Computed values

Sc3ZrIn2N2 (P3m1, trigonal) was studied in r2SCAN meta-GGA, where its root-mean-square band velocity at EF equals 4.66 10⁵ m/s and its intermediate-to-minimum plasma frequency ratio equals 3.8.

Within r2SCAN meta-GGA, Li2MgGa (F-43m, cubic) is found to have a root-mean-square band velocity at EF of 9.98 10⁵ m/s.

Within r2SCAN meta-GGA, La2Ni12P5 (P21/m, monoclinic) is found to have a root-mean-square band velocity at EF of 1.59 10⁵ m/s.

Nb5Te4 (I4/m, tetragonal) was studied in r2SCAN meta-GGA, where its root-mean-square band velocity at EF equals 3.47 10⁵ m/s.

ScNi3B2 (Imma, orthorhombic) was studied in r2SCAN meta-GGA, where its root-mean-square band velocity at EF equals 2.95 10⁵ m/s and its intermediate-to-minimum plasma frequency ratio equals 1.2.

Within r2SCAN meta-GGA, HfSbTe (P4/nmm, tetragonal) is found to have a root-mean-square band velocity at EF of 6.15 10⁵ m/s and an intermediate-to-minimum plasma frequency ratio of 3.5.

Zr3Ga (I-4) was studied in r2SCAN meta-GGA, where its root-mean-square band velocity at EF equals 1.36 10⁵ m/s.

Within r2SCAN meta-GGA, NiAs-type nickel bismuthide (P63/mmc, hexagonal) is found to have a root-mean-square band velocity at EF of 6.91 10⁵ m/s and an intermediate-to-minimum plasma frequency ratio of 1.2.

Within r2SCAN meta-GGA, ScNi (Cmcm, orthorhombic) is found to have a root-mean-square band velocity at EF of 4.22 10⁵ m/s and an intermediate-to-minimum plasma frequency ratio of 1.5.

Lu3Ni2Ir4B3 (C2, monoclinic) was studied in r2SCAN meta-GGA, where its root-mean-square band velocity at EF equals 2.53 10⁵ m/s.

Mn2RhPd (Fm-3m, cubic) was studied in r2SCAN meta-GGA, where its root-mean-square band velocity at EF equals 6.32 10⁵ m/s and its difference in squared plasma frequency (majority spin minus minority spin) equals 5.3 eV².

Cs3Rh6Bi2As4 (I4mm) was studied in r2SCAN meta-GGA, where its root-mean-square band velocity at EF equals 5.53 10⁵ m/s and its intermediate-to-minimum plasma frequency ratio equals 3.6.

Y2Pd2In (P4/mbm, tetragonal) was studied in r2SCAN meta-GGA, where its root-mean-square band velocity at EF equals 4.52 10⁵ m/s.

Within r2SCAN meta-GGA, Sr2C2I (C2/c, monoclinic) is found to have a root-mean-square band velocity at EF of 3.19 10⁵ m/s and an intermediate-to-minimum plasma frequency ratio of 1.7.

Within r2SCAN meta-GGA, CaCu2 (Imma) is found to have a root-mean-square band velocity at EF of 7.18 10⁵ m/s and a difference between the largest and smallest ωp from the r²SCAN meta-GGA of 1.05 eV.

IrCuBe2 (Fm-3m) was studied in r2SCAN meta-GGA, where its root-mean-square band velocity at EF equals 9.16 10⁵ m/s.